Q: What does HSEsol give for Sr4BaO5 in C2/m?
A: The theoretical direct band gap is 4.30 eV, the calculated density is 5.42 g/cm^3 and the energy relative to the most stable decomposition products is 16 meV/atom.

Q: What does DFT-HSE06 give for YAg2Te2I in R3m?
A: The theoretical Eg is 1.97 eV.

Task: estimate the r²SCAN+U result for V3O5 in Cm.
Answer: ΔHf -2.50 eV/atom
Measurements on V3O5 (P2/c) find a formation enthalpy of -462 kcal/mol (298 K).

Task: estimate the r²SCAN+U+rVV10 result for VGaCl3 in Cmcm.
Answer: calculated density 3.05 g/cm^3 and energy relative to the most stable decomposition products 106 meV/atom

Task: estimate the DFT-r2SCAN result for VAlBe2N4 in Pc.
Answer: magnetic moment 0.00 Bohr magnetons per atom

Q: What does DFT-r2SCAN give for PdCrP in Pnma?
A: The calculated density is 7.45 g/cm^3, the energy relative to the most stable decomposition products is -9 meV/atom, the E_coh per atom is 4.15 eV/atom and the density of states at the Fermi energy is 0.18 per eV per atom.

Q: What does DFT-r2SCAN give for PtYGe in Cmc21?
A: The calculated density is 10.01 g/cm^3, the energy relative to the most stable decomposition products is 43 meV/atom, the E_coh per atom is 5.75 eV/atom and the density of states at the Fermi energy is 0.65 per eV per atom.

Task: estimate the r²SCAN+U result for AlCoLiF6 in P42nm.
Answer: cell volume per atom 10.3 Å³ per atom

Q: What does r²SCAN+rVV10 give for Pt2K3RbC4 in P21/m?
A: The calculated density is 4.45 g/cm^3, the energy relative to the most stable decomposition products is 4 meV/atom and the E_coh per atom is 4.80 eV/atom.

Q: What does DFT-r2SCAN give for Yb3Li3Sb2As in P-62m?
A: The incompressibility is 44 GPa.

Task: estimate the r²SCAN+rVV10 result for Pb2PtI6 in C2/m.
Answer: calculated density 6.75 g/cm^3, energy relative to the most stable decomposition products 11 meV/atom and E_coh per atom 2.87 eV/atom

Task: estimate the DFT-HSE06 result for ZnLi2B2O5 in Cm.
Answer: theoretical direct band gap 5.89 eV

Task: estimate the self-consistent phonons (a learned potential corrected by r²SCAN, on DFT's structure as the potential relaxed it when warm) result for InKAt4 in I-42m (temperature: 300).
Answer: static ω_min in the supercell (SCPH, r2SCAN-corrected ML potential, T = 300 K) -5 cm⁻¹, static-limit frequency of the lowest-lying mode that doubles the unit cell, from SCPH at room temperature with a machine-learned potential corrected to the r2SCAN level -5 cm⁻¹, static frequency of the lowest-lying zone-centre optic mode at room temperature by SCPH with an interatomic potential corrected to the r2SCAN level 14 cm⁻¹, static frequency of the lowest zone-center optical phonon, if polar, at room temperature (SCPH, r2SCAN-corrected potential) 14 cm⁻¹, σ^A (300 K, SCPH, r²SCAN-corrected MLIP, incl. zero-point motion) 0.40 and vibrational free energy F_vib at room temperature (SCPH, r²SCAN-corrected ML potential) -116.9 meV/atom

Q: What does DFT-r2SCAN give for CuOsSc2 in Fm-3m?
A: The magnetic moment is 0.00 Bohr magnetons per atom.

Q: What does DFT-r2SCAN give for Os2MgO6 in P312?
A: The highest magnetic moment on any atom is 0.97 μ_B, the volume magnetization μ0M is 0.00 T, the spin polarization ratio at the Fermi energy (absolute value) is 63 % and the energy advantage of parallel spin alignment over the best alternative arrangement is -134 meV per magnetic atom.

Q: What does r²SCAN+U give for ScMnNa3O3F2 in P3m1?
A: The ΔHf is -2.84 eV/atom.